## freestanding anatase (I41/amd) TiO₂ (112) slab with 6 cation layers, H₂O coverage of 4 per 29 Å² on each side
r²SCAN+rVV10 results
remark: not checked against measurements; these methods wrongly put other TiO2 phases below rutile
energy above the bulk rutile polymorph (P42/mnm) plus free H₂O at 0 K: -308.7 meV per cation
excess energy of the underlying bulk polymorph over bulk rutile (P42/mnm): -4.3 meV per cation